formula & case & method & static dielectric constant \\
\hline
monoclinic CdSiO$_{3}$ & +2% uniaxial strain along [010], other dimensions held & PBEsol & 9 \\